Calculated properties

the aqueous oxidation of the Si-Si bond of SiHF-Si on an edge of a ten-atom cage cut from silicon and capped with H, as on a (100) face (a cluster model of silicon) by peracetic acid with HF, 3 further explicit waters, etchant at 1 mol/L, its parts already together, multistep oxidation / ωB97M-V/SMD//B3LYP-D4 (remark: this method missed its lab check; the change with temperature is unreliable) / Δ‡G at 80 °C (greatest increase from the reactants or any preceding local minimum) 83.0 kJ/mol / log10(k_Eyring/s⁻¹) per bond at 80 °C with 1 mol/L pre-associated etchant 0.6
aqueous In(OH)2(H2O)-OIn(OH)2(H2O) + HF reaction (In–O cleavage, In2O3 cluster model), 3 further explicit waters, etchant at 1 mol/L, a path on which the metal first binds the new group / ωB97M-V/SMD//B3LYP-D4 (remark: this method missed its lab check; the change with temperature is unreliable; the metal has fewer neighbors than in many solids, so may react far more easily than its film; the metal may hold too few waters; ωB97M-V's barriers on metals are below measured ones; forms with a further bridge, which can be much lower, were left out) / Δ‡G at 80 °C (greatest increase from the reactants or any preceding local minimum) 39.6 kJ/mol / log10 of the Eyring rate constant per bond (s⁻¹) at 80 °C and 1 M etchant 7.0
the aqueous oxidation of the Si-Ge bond of SiH3-GeH3 (a cluster model of SiGe) by H2O2 with HF, 3 further explicit waters, etchant at 1 mol/L, its parts already together, multistep oxidation / ωB97M-V/SMD//B3LYP-D4 (remark: this method missed its lab check; the change with temperature is unreliable; ωB97M-V's barriers for Ge and SiGe are far above those from measured etch rates) / Δ‡G at 80 °C (greatest increase from the reactants or any preceding local minimum) 140.0 kJ/mol / log10(k_Eyring/s⁻¹) per bond at 80 °C with 1 mol/L pre-associated etchant -7.8